DFT results

According to GW (G₀W₀@LDA), CsCaI2Br in Pmmm, No. 47 has a calculated minimum direct band gap of 5.552 eV.

According to r²SCAN, AuGaSe2 in P3m1 (remark: doubtful: it includes the strain energy of another functional's geometry) has a formation energy from the elements of -0.25 eV per atom.

At the r²SCAN level, beta-Sn3N4 in P63/m, No. 176 ((0001)-plane biaxial strain: -2%) shows a lattice strain Δd/d0 of the (0001) planes of 1.212 %.

At the PBE level, PtCoGeSi in Pmc21, No. 26 (-4.5% uniaxial strain parallel to [100]) shows a d_max from Ge to its first coordination shell of 2.820 Å and a ⟨ε⊥⟩ of 1.752 %.